{"formula": "gaseous Si(allyl)F3⁺", "case": "doublet, cation of: (allyl)trifluorosilane", "xc": "ωB97X-D3(BJ)", "largest F-Si-allyl angle [degrees]": 132}